Calculated properties

| Formula | Space group | Functional | Result |
|---|---|---|---|
| BaPt2In2 | I4/mmm | r2SCAN | density 10.36 g/cm³; energy above competing phases 1 meV/atom; cohesive energy 4.43 eV/atom; states at Fermi level 0.56 per eV per atom |
| trigonal Ti₂NH | No. 156 | r2SCAN | density 4.78 g/cm³; energy above competing phases -52 meV/atom; cohesive energy 5.43 eV/atom; states at Fermi level 0.25 per eV per atom |
| hexagonal intermetallic NbAuAl | No. 194 | r2SCAN+rVV10 | density 10.59 g/cm³; energy above competing phases 10 meV/atom; cohesive energy 5.09 eV/atom; states at Fermi level 0.58 per eV per atom |
| rhombohedral intermetallic Pd₂Cu₂Zn₃Sn | No. 166 | r2SCAN+rVV10 | density 9.56 g/cm³; energy above competing phases 61 meV/atom; cohesive energy 3.49 eV/atom; states at Fermi level 0.28 per eV per atom |
| tetragonal intermetallic FeCuBe₂ | No. 123 | r2SCAN | density 5.97 g/cm³; cohesive energy 4.13 eV/atom; states at Fermi level 0.309 per eV per atom |
| LiMg2Sn2 | P-3m1 | r2SCAN | density 3.93 g/cm³; cohesive energy 2.41 eV/atom; states at Fermi level 0.448 per eV per atom |
| monoclinic Hg₃BrF₅ | No. 8 | r2SCAN+D4 | density 8.46 g/cm³; energy above competing phases 58 meV/atom |
| tetragonal calcium cadmium hydride (CaCdH) | No. 129 | r2SCAN | density 4.37 g/cm³; energy above competing phases 54 meV/atom; cohesive energy 2.30 eV/atom; states at Fermi level 0.31 per eV per atom |
| cubic intermetallic Y₂MgSn | No. 225 | PBEsol | density 5.28 g/cm³; states at Fermi level 0.71 per eV per atom |
| trigonal LaGeI | No. 164 | r2SCAN+rVV10 | density 5.78 g/cm³; cohesive energy 4.54 eV/atom; states at Fermi level 0.364 per eV per atom |
| CaZnNF | R-3m | r2SCAN | density 4.52 g/cm³; energy above competing phases 52 meV/atom; cohesive energy 4.19 eV/atom |
| orthorhombic potassium lanthanum titanium oxide (KLaTi₂O₆) | No. 38 | r2SCAN | density 5.14 g/cm³; cohesive energy 6.47 eV/atom |
| SrTa2Cl12 | P4/nbm | r2SCAN+rVV10 | density 3.46 g/cm³; energy above competing phases 26 meV/atom; cohesive energy 4.18 eV/atom |
| tetragonal terbium palladium platinum silicide (TbPd₂PtSi) | No. 99 | r2SCAN | density 11.16 g/cm³; energy above competing phases 19 meV/atom; states at Fermi level 0.56 per eV per atom |
| PdRhO₂ delafossite | - | r2SCAN | density 8.33 g/cm³; energy above competing phases -19 meV/atom; cohesive energy 4.54 eV/atom; states at Fermi level 0.15 per eV per atom |
| monoclinic cesium rubidium aluminum fluoride (CsRb₂AlF₆) | No. 11 | r2SCAN | density 4.13 g/cm³; energy above competing phases 6 meV/atom; cohesive energy 4.53 eV/atom |